First-principles data

Q: What does DFT (PBEsol) give for tetragonal LaCo2P4 (I4/mmm)?
A: The atomic volume is 16 Å3/atom.